First-principles data

Q: What does DFT-PBEsol give for Ti3Fe4Ga in P4/mmm, #123?
A: The lowest optical phonon at the zone centre (negative if imaginary) is 94.65 cm⁻¹.

Q: What does SevenNet-0 (machine-learned potential) give for Zr2TiRuN4 in P2_1/m, #11?
A: The lowest optical phonon at the zone centre (negative if imaginary) is 54.08 cm⁻¹.